amorphous SiO2 with 2.1 OSiMe3 and 2.1 OH per nm², surface O atom (bonded to H and Si; donating an H bond to O; 3.2 Å below the surface's top heavy atom; one of 2 alike) | r2SCAN+rVV10 (remark: one small patch, and a learned potential made the glass; the surface is metastable, as it has a lower form) | O-H bond distance 0.97 Å | O-Si bond distance 1.60 Å | H···acceptor distance of the hydrogen bond donated to O 1.70 Å